| Crystal | System | Functional | Remark | Result |
|---|---|---|---|---|
| amorphous In-Zn oxide (In:Zn = 1:2) | In atom (with a share of the trapped electrons; neighbours O at 2.24, 2.32, 2.48 and 2.54 Å; H at 2.06 Å; nearest metal In at 2.82 Å; 2.06 Å from the defect) at an O vacancy holding one H (charge -1; as H on metal; the missing O was bonded to 1 In and 2 Zn; nearest metals Zn at 1.8 Å, Zn at 2.0 Å, In at 2.2 Å, In at 3.2 Å and Zn at 3.3 Å) | DFT-r2SCAN | such values missed their lab check, which had only other elements; a learned potential made the glass; it may ionize in a larger cell; metals trap two of the electrons, and in HSE06 such forms are almost never as stable as charge +1 | ¹¹⁵In quadrupolar coupling constant C_Q -263 MHz; electric field gradient asymmetry parameter 0.79 |
| amorphous InGaZnO4 of low density (4.75 g/cm³) | In atom (bonded to 5 O; 2.53 Å from the defect) at interstitial H (charge +1; as a hydroxyl; nearest metals In at 2.5 Å, In at 2.5 Å, Zn at 2.6 Å, In at 2.7 Å and In at 2.7 Å) | DFT-r2SCAN | such values missed their lab check, which had only other elements; a learned potential made the glass | ¹¹⁵In quadrupolar coupling constant C_Q -175 MHz; electric field gradient asymmetry parameter 0.16 |
| amorphous InGaZnO_x (In/Ga/Zn molar ratio 4/1/1) | In atom (with a share of the trapped electrons; neighbours O at 2.12, 2.14, 2.20 and 2.63 Å; nearest metal In at 2.69 Å; 2.9 Å from the defect) at interstitial H (charge -1; as a hydroxyl; nearest metals In at 2.4 Å, In at 2.4 Å, In at 2.5 Å, In at 2.9 Å and Ga at 3.0 Å) | DFT-r2SCAN | such values missed their lab check, which had only other elements; a learned potential made the glass; metals trap two of the electrons, and in HSE06 such forms are almost never as stable as charge +1; includes a lasting rearrangement of the glass | ¹¹⁵In quadrupolar coupling constant C_Q -330 MHz; electric field gradient asymmetry parameter 0.71 |
| amorphous In-Ga-Zn oxide (In:Ga:Zn = 2:1:1) | In atom (bonded to 5 O; 2.90 Å from the defect) at interstitial H (charge -1; as H on metal; nearest metals Ga at 1.5 Å, In at 2.3 Å, In at 2.9 Å, In at 3.1 Å and In at 3.3 Å) | LAK on r2SCAN geometries | such values missed their lab check, which had only other elements; a learned potential made the glass; usually not the lowest form at this charge; includes a lasting rearrangement of the glass | ¹¹⁵In quadrupolar coupling constant C_Q 215 MHz |
| amorphous InGaZnO_x (In/Ga/Zn molar ratio 1/1/2) | In atom (with a share of the trapped electrons; neighbours O at 2.13, 2.16, 2.22 and 2.28 Å; nearest metal In at 2.94 Å; 2.8 Å from the defect) at interstitial H (charge -1; as a hydroxyl; nearest metals Zn at 2.3 Å, In at 2.5 Å, In at 2.8 Å, Zn at 2.8 Å and Ga at 3.1 Å) | LAK on r2SCAN geometries | such values missed their lab check, which had only other elements; a learned potential made the glass; it may ionize in a larger cell; metals trap two of the electrons, and in HSE06 such forms are almost never as stable as charge +1; includes a lasting rearrangement of the glass | ¹¹⁵In quadrupolar coupling constant C_Q 172 MHz; electric field gradient asymmetry parameter 0.32 |
| amorphous In-Ga-Zn oxide (In:Ga:Zn = 10:1:1) | In atom (bonded to 6 O at 2.11 to 2.62 Å), defect-free, quenched sample 3 | r2SCAN with semicore states | such values missed their lab check, which had only other elements; a learned potential made the glass; the sign means little, as η is near 1 | ¹¹⁵In quadrupolar coupling constant C_Q -123 MHz |
| amorphous InGaZnO_x (In/Ga/Zn molar ratio 3/1/2) | In atom (bonded to 5 O; to 6 O without the defect; 2.29 Å from the defect) at an O vacancy holding one H (charge +1; as H on metal; the missing O was bonded to 3 In; nearest metals In at 2.0 Å, In at 2.3 Å, In at 2.5 Å, Zn at 3.6 Å and In at 3.7 Å) | HSE06 on r2SCAN geometries | such values missed their lab check, which had only other elements; a learned potential made the glass | ¹¹⁵In quadrupolar coupling constant C_Q 244 MHz |
| non-crystalline In₂O₃ | In atom (bonded to 6 O; to 5 O without the defect; 3.79 Å from the defect) at interstitial H (charge -1; as a hydroxyl; nearest metals In at 2.3 Å, In at 2.6 Å, In at 2.7 Å, In at 2.8 Å and In at 3.0 Å) | HSE06 on r2SCAN geometries | such values missed their lab check, which had only other elements; a learned potential made the glass; it may ionize in a larger cell; metals trap two of the electrons, and in HSE06 such forms are almost never as stable as charge +1; includes a lasting rearrangement of the glass | ¹¹⁵In quadrupolar coupling constant C_Q 230 MHz |
| amorphous InGaZnO_x (In/Ga/Zn molar ratio 2/3/1) | In atom (with a share of the trapped electrons; neighbours O at 2.19, 2.21, 2.35 and 2.39 Å; nearest metal Ga at 2.83 Å; 3.14 Å from the defect) at interstitial H (charge -1; as a hydroxyl; nearest metals Ga at 2.5 Å, Ga at 2.6 Å, Ga at 2.6 Å, In at 2.9 Å and In at 2.9 Å) | HSE06 on r2SCAN geometries | such values missed their lab check, which had only other elements; a learned potential made the glass; it may ionize in a larger cell; metals trap two of the electrons, and in HSE06 such forms are almost never as stable as charge +1; the sign means little, as η is near 1 | ¹¹⁵In quadrupolar coupling constant C_Q 302 MHz; electric field gradient asymmetry parameter 0.99 |
| In-Zn-O in the amorphous phase (In:Zn at. ratio 1:1) | In atom (with a share of the trapped electrons; neighbours O at 2.13, 2.18, 2.21, 2.22 and 2.62 Å; nearest metal In at 2.93 Å; 2.56 Å from the defect) at interstitial H (charge -1; as a hydroxyl; nearest metals Zn at 2.5 Å, In at 2.6 Å, In at 2.7 Å, Zn at 2.8 Å and In at 2.8 Å) | DFT-r2SCAN | such values missed their lab check, which had only other elements; a learned potential made the glass; it may ionize in a larger cell; metals trap two of the electrons, and in HSE06 such forms are almost never as stable as charge +1; includes a lasting rearrangement of the glass; the sign means little, as η is near 1 | ¹¹⁵In quadrupolar coupling constant C_Q -237 MHz; electric field gradient asymmetry parameter 0.85 |
| amorphous InGaZnO_x (In/Ga/Zn molar ratio 3/1/1) | In atom (bonded to 6 O at 2.06 to 2.40 Å), defect-free, quenched sample 3 | r2SCAN with semicore states | such values missed their lab check, which had only other elements; a learned potential made the glass | ¹¹⁵In quadrupolar coupling constant C_Q -259 MHz |
| amorphous InGaZnO_x (In/Ga/Zn molar ratio 1/4/1) | In atom (bonded to 5 O; 3.11 Å from the defect) at an O vacancy holding two H (charge +2; as one H on metal and a hydroxyl; the missing O was bonded to 3 Ga; nearest metals Ga at 1.8 Å, Ga at 2.4 Å, Ga at 2.8 Å, Ga at 2.9 Å and Ga at 3.1 Å) | HSE06 on r2SCAN geometries | such values missed their lab check, which had only other elements; a learned potential made the glass | ¹¹⁵In quadrupolar coupling constant C_Q 397 MHz |